r2SCAN meta-GGA run on GaAlV2O8 [Cm], window: 50 200 finished: frequency of the strongest IR mode between 50 and 200 cm⁻¹ = 159 1/cm, IR intensity of the strongest mode between 50 and 200 cm⁻¹ = 1418 km/mol per formula unit, summed intensity of all IR-active modes within 50–200 cm⁻¹ per unit volume = 13.06 km/mol per Å³, fraction of the full-spectrum IR intensity in the strongest line between 50 and 200 cm⁻¹ = 8 %, highest Γ-point phonon frequency without LO–TO splitting = 974 1/cm